Ga3AlN4 [Cm] / r2SCAN / mean linear thermal expansion (1000 K): 5.9 ppm/K / mean linear thermal expansion (1300 K): 6.0 ppm/K
Sc2S3 (scandium(III) sulfide) [Fddd] / r2SCAN / mean linear thermal expansion (100 K): 5.5 ppm/K / mean linear thermal expansion (200 K): 9.5 ppm/K / mean linear thermal expansion (300 K): 10.8 ppm/K / mean linear thermal expansion (400 K): 11.3 ppm/K / mean linear thermal expansion (500 K): 11.5 ppm/K / mean linear thermal expansion (700 K): 11.7 ppm/K
α-gallium(III) oxide [R-3c] / r2SCAN / mean linear thermal expansion (100 K): 2.3 ppm/K / mean linear thermal expansion (200 K): 5.3 ppm/K / mean linear thermal expansion (300 K): 7.0 ppm/K / mean linear thermal expansion (400 K): 7.9 ppm/K / mean linear thermal expansion (500 K): 8.4 ppm/K / mean linear thermal expansion (700 K): 8.9 ppm/K [experiment: linear thermal expansion coefficient = 11 10⁻⁶/K (α (corundum), powder, along c)]
chalcopyrite AgAlSe2 [I-42d] / r2SCAN / mean linear thermal expansion (100 K): 3.0 ppm/K / mean linear thermal expansion (200 K): 5.7 ppm/K / mean linear thermal expansion (300 K): 6.6 ppm/K / mean linear thermal expansion (400 K): 6.9 ppm/K / mean linear thermal expansion (500 K): 7.1 ppm/K / mean linear thermal expansion (700 K): 7.3 ppm/K